Simulation summary

We ran r²SCAN+rVV10 on C20H12Cl2HgN2 (#13) and found that its distance to the next valence band is 0.00 eV.

We ran r²SCAN on Sc3ZrTi (Amm2) and found that its nearest neighbours (Sc–Ti) is 2.84 Å, its nearest neighbours (Sc–Sc) is 3.05 Å and its nearest neighbours (Zr–Ti) is 3.06 Å.

When NbWRhIr (I-4m2) is calculated with r²SCAN, the formation energy is -0.4 eV per atom.

We ran r²SCAN on ZnH2Se2O8 (P21/c) and found that its gap slope with pressure is 53.5 meV/GPa, its theoretical gap slope with log volume is -1.71 eV, its theoretical least direct gap slope with log volume is -1.71 eV and its hydrostatic bulk modulus is 31.8 GPa.

We ran r²SCAN on Ga7NiCa2 (#115) and found that its states at the Fermi level is 0.32 per eV per atom.

When NbPt8Al2 (C2/m) is calculated with r²SCAN, the permittivity at 633 nm (ε1) is 8.8 and the permittivity at 633 nm (ε2) is 33.

We ran HSE on BiPbNa (#36) and found that its theoretical band gap with spin-orbit coupling is 0.00 eV.

We ran r²SCAN on Ca6Sr12Ba (#148) and found that its volume is 53 Å³ per atom.

When Ni2Co3 (#166) is calculated with r²SCAN, the elastic constant (C11) is 413 GPa, the elastic constant (C12) is 155 GPa, the elastic constant (C13) is 114 GPa, the elastic constant (C33) is 423 GPa, the elastic constant (C44) is 85.8 GPa and the elastic constant (C14) is -42.6 GPa.

When Mn3Rb2Se4 (#72) is calculated with r²SCAN+rVV10, the distance to the next valence band of its spin is 0.02 eV.

We ran r²SCAN on post-perovskite calcium ruthenium trioxide and found that its electron density of states mass is 2.9 m_e, its effective density of conduction states at 300 K is 1.3e+20 per cm³, its distance to the next conduction band of its spin is 0.02 eV, its hole mass is 2.4 m_e, its hole density of states mass is 14 m_e and its effective density of valence states at 300 K is 1.4e+21 per cm³.

When InPd6Sb2 (#189) is calculated with r²SCAN, the width of hyperbolic range is 0.00 eV and the mean interband ε2 from 800 to 2500 nm is 46.

We ran r²SCAN shifted to the HSE06 gap on KPaN2 (R-3m) and found that its onset of direct absorption at 1 per μm is 3.68 eV, its theoretical onset above band gap is 0.34 eV, its onset of direct absorption at 10 per μm is 3.85 eV, its direct absorption at 589 nm is 0.00 per μm and its efficiency of an ideal solar cell 0.5 μm thick by direct absorption is 0.5 %.

When AuPt3Mg4 (#123) is calculated with r²SCAN, the mean Bader basin volume (Mg) is 5.2 Å³, the mean Bader basin volume (Pt) is 26.5 Å³ and the mean Bader basin volume (Au) is 27.1 Å³.

When Sr2NiAg (Amm2) is calculated with r²SCAN, the absorption of a small sphere in water (400 to 700 nm) is 25 μm²/μm³ and the absorption of a small sphere in water (700 to 1350 nm) is 7.8 μm²/μm³.

When FeBe2Y2Si2O10 (#14) is calculated with r²SCAN+U, the elastic constant (C44) is 94.7 GPa, the elastic constant (C55) is 93.5 GPa, the elastic constant (C66) is 81.2 GPa, the elastic constant (C15) is 13.7 GPa, the elastic constant (C25) is 9.1 GPa and the elastic constant (C35) is 14.7 GPa.